Calculated properties

orthorhombic Zn2Pt2Rh2VNb (space group C222, orthorhombic) by AM05 (remark: doubtful: it includes the strain energy of another functional's geometry) → ΔE_mix vs. I-4m2 NbRhPtZn and I-4m2 VRhPtZn 6.434 meV/atom